Calculations on Y(HF)(BF4)2F in P21/m, no. 11 with r2SCAN yield a volume per atom of 11.1 Å³ per atom.
Calculations on Ba2PtCuZn6 in R-3m, no. 166 with r2SCAN yield a volume per atom of 21.8 Å³ per atom.